Calculated properties

Compound, Symmetry, Method, Cell volume per atom [Å³/atom]
La₂Au₄AgPb, "R3̄m, #166", DFT (PBE), 24.0